bare GaAs(110) surface, neutral Se atom on As's site, 1.35 nm² cell by rev-vdW-DF2//r2SCAN+rVV10 (remark: r2SCAN+rVV10 missed its lab check; may include the trapping of the dopant's carrier) -> surface segregation energy from the 6th atomic layer, negative if favorable -0.78 eV, E_seg (layer 6 → layer 2), negative if favorable -0.36 eV, segregation energy from the sixth atomic layer to the third atomic layer, negative if favourable -0.24 eV, segregation energy from layer 6 to layer 4, negative if favorable -0.18 eV
bare AlN(10-10) surface, neutral P atom on N's site, 1.23 nm² cell by r2SCAN+rVV10 (remark: this method missed its lab check) -> surface segregation energy from the 6th atomic layer, negative if favorable -3.10 eV, E_seg (layer 6 → layer 2), negative if favorable -0.94 eV, segregation energy from the sixth atomic layer to the third atomic layer, negative if favourable -0.45 eV, segregation energy from layer 6 to layer 4, negative if favorable -0.07 eV
bare InAs(110) surface, neutral Al atom on In's site, 1.57 nm² cell by HSE06-D3(BJ)//r2SCAN+rVV10 (remark: r2SCAN+rVV10 missed its lab check) -> surface segregation energy from the 6th atomic layer, negative if favorable 0.29 eV, E_seg (layer 6 → layer 2), negative if favorable -0.03 eV, segregation energy from the sixth atomic layer to the third atomic layer, negative if favourable -0.01 eV, segregation energy from layer 6 to layer 4, negative if favorable -0.01 eV
clean AlSb(110), neutral As atom on Sb's site, 1.61 nm² cell by HSE06-D3(BJ)//r2SCAN+rVV10 (remark: r2SCAN+rVV10 missed its lab check) -> surface segregation energy from the 6th atomic layer, negative if favorable 0.06 eV, E_seg (layer 6 → layer 2), negative if favorable -0.06 eV, segregation energy from the sixth atomic layer to the third atomic layer, negative if favourable 0.04 eV, segregation energy from layer 6 to layer 4, negative if favorable 0.00 eV